DFT results

AgSbTeS (Pnma, No. 62) / HSE06 hybrid DFT / theoretical energy gap 1.62 eV
CuSc3O6 (R-3) / r2SCAN meta-GGA / theoretical energy gap 1.17 eV
TaLaSr2O6 (Pc, No. 7) / HSE06 hybrid DFT / theoretical energy gap 5.76 eV
Fe5CuO8 (P2/c, No. 13) / HSE06 hybrid DFT / theoretical energy gap 1.49 eV